Calculated properties

Within one-shot HSE06 on r²SCAN+rVV10 orbitals and geometries, a slab model of the orthorhombic Pca21 Hf0.5Zr0.5O2 (111) surface (free-standing, 5 cation layers) (polarization along the c axis, alternating Hf/Zr layers, coverage of 3 NH3 per 45 Å² on each surface) (remark: not checked against measurements; sensitive to the arrangement of H; the k-mesh can miss a band edge) is found to have an ionization energy (IE) of the surface toward which the polarization points of 3.81 eV and an IP on the negative side of the polarization of 5.15 eV.

Within HSE06 on r²SCAN+rVV10 geometries, a free-standing (110) slab of monoclinic (P21/c) ZrO2 with 3 cation layers (without adsorbed species) (remark: not checked against measurements; the k-mesh can miss a band edge) is found to have an ionisation energy on the higher-vacuum-level side of 6.21 eV, an ionisation energy I measured to the lower of the slab's two vacuum levels of 6.09 eV, an EA (higher-vacuum-level surface) of 1.68 eV, an electron affinity relative to the lower of the film's two vacuum levels of 1.56 eV and a calculated band gap (counting any surface states) of 4.53 eV.

a free-standing (001) film of 6 cation layers cut from polar orthorhombic (Pca21) HfO2 (polar axis c, 1×2 cell, with 2 × (OH⁻ added on the positive face and H⁺ added on the negative face) per 52 Å² cell) was studied in r²SCAN+rVV10 (remark: not checked against measurements; sensitive to the arrangement of H; the k-mesh can miss a band edge), where its ionization energy (IE) of the surface toward which the polarization points equals 6.91 eV, its IP on the negative side of the polarization equals 5.83 eV, its electron affinity (positive polarization face) equals 2.72 eV, its electron affinity (negative polarization face) equals 1.64 eV and its calculated band gap (counting any surface states) equals 4.19 eV.